Computed values

Br-doped wurtzite CdSe (P6₃mc) with Br on 2.78% of the Se sites (4.9×10²⁰ cm⁻³), neutral impurity under periodic boundary conditions, site-symmetry group 3m, cell constrained to the undoped r2SCAN+rVV10 lattice | DFT (r2SCAN) (remark: not checked against measurements) | mean radius R_1 of the first coordination shell of Br 2.874 Å | minimum nearest-neighbour distance of Br 2.867 Å | max. Br NN distance 2.896 Å | off-site displacement of the bromine atom 0.00 Å | mean NN distance d_NN of the replaced atom (undoped host) 2.642 Å
wurtzite CdS (P6₃mc) containing 1.2×10²¹ cm⁻³ of Br on the S site (6.25% substitution), neutral impurity under periodic boundary conditions, site-symmetry group 3m, cell constrained to the undoped r2SCAN+rVV10 lattice | DFT (r2SCAN) (remark: not checked against measurements) | mean radius R_1 of the first coordination shell of Br 2.804 Å | minimum nearest-neighbour distance of Br 2.790 Å | max. Br NN distance 2.846 Å | off-site displacement of the bromine atom 0.06 Å | mean NN distance d_NN of the replaced atom (undoped host) 2.534 Å